Computed values

DFT (PBEsol) gives CsScMnCl6 in P312 a maximum atom-resolved spin moment of 4.406 μ_B.
HSE06@PBE gives monoclinic InAl₅Sb₆ in Pm, no. 6 a calculated band gap of 1.6 eV.
PET-OMat-S (machine-learned potential) predicts that trigonal HfNb₂Si₂C₅ in P3m1, no. 156 has a bulk elastic modulus of 176 GPa.
MACE-MPA-0 (machine-learned potential) predicts that tetragonal GdMoO₄ in I4₁/amd, no. 141 (remark: without LO-TO splitting) has a maximum zone-center phonon frequency (no LO-TO splitting) of 798 cm-1.
DFT (PBEsol) gives tetragonal RbNa₂AgO₂ in I4/mmm, no. 139 an elastic tensor component C33 of 65.57 GPa, an elastic tensor component C44 of 3.22 GPa and a Poisson's ratio (Voigt–Reuss–Hill average) of 0.372.
DFT (r2SCAN) gives GeNi6Ga in P4/mmm a calculated band gap of 0.0 eV.
DFT (PBEsol) predicts that rhombohedral MnCu₂SO₆ in R3, no. 146 (remark: doubtful) has a formation enthalpy of -0.8 eV/atom.
DFT (r2SCAN) gives monoclinic Ru₄CoIr₇ in C2, no. 5 (uniaxial [010] strain of -3.6%) a unit cell dimension a of 8.928 angstrom, a b-axis lattice constant of 7.766 angstrom, a unit-cell parameter c of 4.697 angstrom, a crystallographic density Dx of 18.69 g/cc, a ⟨dNN⟩ of 2.570 angstrom and a minimum distance from Ru to its nearest neighbors of 2.555 angstrom.
PET-MAD-S 1.6 (machine-learned potential) gives cubic MgZrPd₂ in Fm3̄m, no. 225 an arithmetic mean of the Voigt and Reuss shear moduli of 25.23 GPa, a VRH-averaged elastic modulus E of 70.38 GPa, an elastic tensor component C11 of 130.7 GPa, an elastic tensor component C12 of 102.1 GPa, an elastic tensor component C44 of 36.89 GPa and a Poisson's ratio (Voigt–Reuss–Hill average) of 0.395.
DFT (PBEsol) predicts that hexagonal Sc₃RuIr₂Al₃ in P6̄2m, no. 189 (uniaxial [0001] strain of -3.6%) has a V/N of 16 Å³ per atom.
DFT (r2SCAN) gives chalcopyrite CuBSe₂ ((001) in-plane biaxial strain of -1.5%) a calculated band gap of 1.9 eV.
DFT (r2SCAN) predicts that tetragonal PuIr₂Si₂ in P4/nmm, no. 129 (uniaxial [110] strain of +1.5%) (remark: not the ground state) has a V/N of 17 Å³ per atom.